First-principles data

TiTa₄S₁₀ (P1̄); DFT (r2SCAN); net magnetic moment μ: 0.00 μB/atom